We ran DFT (r2SCAN) on a Cl dopant on a P site (Cl_P) (next to 3 Mn and 6 Rh) in MnRhP in P-62m, #189 (sublattice concentration 1/9) and found that its density of states within about 0.4 eV of the Fermi level is 0.484 states/eV per atom, its spin polarisation near the Fermi level is -1.77 %, its net spin moment of the cell is 33.16 μB and its largest spin moment on one atom is 3.981 μB.
We ran DFT (r2SCAN) on a neutral Ni vacancy defect (Vac_Ni) (site 1 of 4) in Ti₂MoNi₉ in P4/mmm, #123 (calculated in a cell of 48 atoms) and found that its density of states within about 0.4 eV of the Fermi level is 0.940 states/eV per atom.